Computed values

Q: What does r2SCAN+rVV10 give for the (11-20) face of CdHg2S4Zn [P3m1] (film thickness 10.1 Å)?
A: The ionization potential is 5.96 eV.

Q: What does TASK give for neutral interstitial lithium in H2ILiSe [Pmma] (40-atom supercell)?
A: The total spin magnetic moment of the cell is 0.993 μB and the largest local spin magnetic moment μ_spin is 0.258 μB.